| crystal | space group | system | theory | length of the most stretched Al–Al bond at 0% shear strain [Å] | length of the most stretched Al–Al bond at 1.4% shear strain [Å] | length of the most stretched Al–Al bond at 3.5% shear strain [Å] | length of the most stretched Al–Al bond at 7% shear strain [Å] |
|---|---|---|---|---|---|---|---|
| PtAl2 | Fm-3m | fluorite-type structure, under a constant hydrostatic pressure of 8 GPa, in shear on (001) along [110], other stresses relaxed, stress and strain counted from the hydrostatic state | r2SCAN | 2.900 | 2.919 | 2.948 | 3.000 |